Computed values

[DFT-LDA] CdZn3S2Se2 [P3m1]: conduction-band effective mass = 0.08 m₀
[rSCAN] Ca2HfSnO6 [P4/mmm]: conduction-band effective mass = 0.34 m₀
[DFT (PBE)] ordered Ge1.5Si1.5N4 [Pm], +1% uniaxial strain along [001]: conduction-band effective mass = 0.36 m₀
[DFT-LDA] ordered InSe0.5S0.5 [R3m] (remark: doubtful: the gap is so narrow that the bands may be inverted): conduction-band effective mass = 0.07 m₀
[r²SCAN+rVV10] ordered W0.25Mo0.75Se2 [Imm2] (remark: doubtful): conduction-band effective mass = 0.55 m₀
[DFT-LDA] chalcopyrite ZnSiAs2 [I-42d]: conduction-band effective mass = 0.06 m₀
[r²SCAN+D3(BJ)-ATM] PAsO4 [Cmcm]: conduction-band effective mass = 0.58 m₀
[r2SCAN meta-GGA] MgZnSiGeO6 [R3], -1.5% biaxial strain in the (0001) plane: conduction-band effective mass = 0.35 m₀
[DFT (PBEsol)] InAlGa2S6 [Cm], -0.75% uniaxial strain along [010]: conduction-band effective mass = 0.18 m₀
[optB86b-vdW] CsBr [Pm-3m], on the lattice of TlBr: conduction-band effective mass = 0.46 m₀
[DFT (PBEsol)] cubic K2TeCl6 [Fm-3m], at 4 GPa: conduction-band effective mass = 0.40 m₀
[r2SCAN meta-GGA] BAl2P2As [Imm2] (remark: doubtful): conduction-band effective mass = 0.33 m₀
[DFT (PBEsol)] hexagonal BN, +0.8% uniaxial strain along [11-20]: conduction-band effective mass = 0.52 m₀
[DFT (PBE)] ordered Ge0.5Si0.5O2 [C2], +1.5% uniaxial strain along [100]: conduction-band effective mass = 0.60 m₀
[DFT (PBEsol)] B-Nb2O5, +1% uniaxial strain along [010]: conduction-band effective mass = 1.16 m₀ [expt.: Nb2O5 (α): electron mass 4 m_e (oxygen-deficient, n-type, Seebeck effect)]
[DFT-LDA] Cd2ZnSeTe2 [Imm2], +2.25% shear strain between [010] and [001]: conduction-band effective mass = 0.06 m₀
[DFT (PBE)] MgZn5O6 [Cm], +2.4% biaxial strain in the (001) plane: conduction-band effective mass = 0.18 m₀
[DFT (PBEsol)] HfZr2O6 [P-3m1], at 2 GPa: conduction-band effective mass = 0.81 m₀
[LDA+SOC] NaICl2 [R-3m]: conduction-band effective mass = 0.80 m₀
[WC] Co3InO6 [R3] (remark: doubtful): conduction-band effective mass = 4.02 m₀
[DFT-LDA] ordered Ba0.5Sr0.5F2 [P4/mmm]: conduction-band effective mass = 0.53 m₀
[DFT (PBEsol)] KNaH2O2 [Pm]: conduction-band effective mass = 0.48 m₀
[DFT (PBE)] lonsdaleite (C) [P63/mmc], -1% biaxial strain in the (0001) plane: conduction-band effective mass = 0.38 m₀ [expt.: unstrained C (diamond, Fd-3m): electron mass 0.386 m_e (single crystal, conductivity, time-resolved cyclotron resonance)]
[BLYP+D3] NaMg4LaSb4 [P2/m], on the lattice of NaMg4LaBi4: conduction-band effective mass = 0.36 m₀